Computed values

monoclinic Ga2IrNi2PtTi2 in Pm was studied in DFT-r2SCAN, where its Ni–Ga nearest-neighbor distance equals 2.53 Å, its Ti–Ni nearest-neighbor distance equals 2.56 Å, its Ti–Ir nearest-neighbor distance equals 2.58 Å and its Pt–Ga nearest-neighbor distance equals 2.61 Å.
monoclinic Ag2Ba6O in Pc was studied in DFT-r2SCAN, where its Ba–O nearest-neighbor distance equals 2.69 Å and its Ba–Ag nearest-neighbor distance equals 3.39 Å.
monoclinic Cl8Hg2NiTl2 in C2/m was studied in r²SCAN+U+rVV10, where its Hg–Cl nearest-neighbor distance equals 2.32 Å, its Ni–Cl nearest-neighbor distance equals 2.34 Å and its Tl–Cl nearest-neighbor distance equals 3.08 Å.
Ba8AuIn2 in C2/m was studied in DFT-r2SCAN, where its Ba–Au nearest-neighbor distance equals 3.44 Å and its Ba–In nearest-neighbor distance equals 3.56 Å.
cubic Cl6CoFr2 in Fm-3m was studied in r²SCAN+U+rVV10, where its Co–Cl nearest-neighbor distance equals 2.27 Å and its Fr–Cl nearest-neighbor distance equals 3.63 Å.
Within DFT-r2SCAN, tetragonal Ba2CaZn2 in P4/mbm is found to have a Ba–Zn nearest-neighbor distance of 3.47 Å and a Ca–Zn nearest-neighbor distance of 3.55 Å.
triclinic C4CsI18Y10 in P-1 was studied in r²SCAN+rVV10, where its smallest carbon–carbon separation d_min equals 1.42 Å, its Y–C nearest-neighbor distance equals 2.20 Å, its Y–I nearest-neighbor distance equals 2.92 Å and its Cs–I nearest-neighbor distance equals 3.96 Å.
monoclinic Ba2CuGa in Cm was studied in r²SCAN+rVV10, where its Cu–Ga nearest-neighbor distance equals 2.57 Å and its Ba–Cu nearest-neighbor distance equals 3.33 Å.